Simulation summary

| Compound | Space group | Theory | Result |
|---|---|---|---|
| Al2GaPAs2 | Imm2 | GGA-PBEsol | average nearest-neighbor distance around Al (CN = 4) 2.430 Å |
| ordered In0.6Al0.4N | Cm | GGA-PBEsol | average nearest-neighbor distance around Al (CN = 4) 1.922 Å |
| Li4Al3GaO8 | P1 | r²SCAN | average nearest-neighbor distance around Al (CN = 4) 1.767 Å |
| ordered Ba0.5Sr0.5Al4 | C2/m | GGA-PBE | average nearest-neighbor distance around Al (CN = 4) 2.702 Å |
| indium aluminum nitride (InAl5N6) | Cm | GGA-PBEsol | average nearest-neighbor distance around Al (CN = 4) 1.911 Å |
| aluminum gallium phosphide (Al2GaP3) | Cmc21 | GGA-PBE | average nearest-neighbor distance around Al (CN = 4) 2.383 Å |
| AlBN2 | Cm | r²SCAN | average nearest-neighbor distance around Al (CN = 4) 1.903 Å |
| ScAlB2N4 | Pm | GGA-PBEsol | average nearest-neighbor distance around Al (CN = 4) 1.919 Å; average nearest-neighbor distance around Sc (CN = 4) 2.037 Å |